r2SCAN with a full core hole run on a-InGaZnO (In:Ga:Zn = 2:1:3), O atom (neighbours Ga at 1.89 Å (which has 4 O), Zn at 1.95 Å (5 O), Zn at 1.96 Å (4 O), In at 2.18 Å (6 O)), undefected host, quenched structure no. 4, broadening width 1 eV, energies corrected to reproduce the experimental peak in ZnO (remark: not checked against measurements; a learned potential made the glass) finished: cross section at the 1st of 2 maxima in the O K-edge NEXAFS spectrum = 1.12 Mb, cross section at the 2nd of 2 maxima in the O K-edge NEXAFS = 0.94 Mb
hybrid DFT (HSE06) run on hafnia (Pca2₁), C_O–Ti_Hf complex, charge -1, spin 1/2, on the O site with 3 Hf at a mean 2.10 Å, about C1 symmetry, nucleus: C with 1 Ti at 1.89 Å and 2 Hf at 2.24 to 2.25 Å, part of the defect and with the most spin (remark: this charge is never the stable one; the electron may be partly the host's own) finished: smallest-magnitude principal value of the ¹³C hyperfine tensor = -14.5 MHz, A(¹³C) principal value (second largest in magnitude) = -16.8 MHz, largest-magnitude principal value of the ¹³C hyperfine tensor = 142 MHz, core polarisation term of the ¹³C isotropic HFCC = -63.6 MHz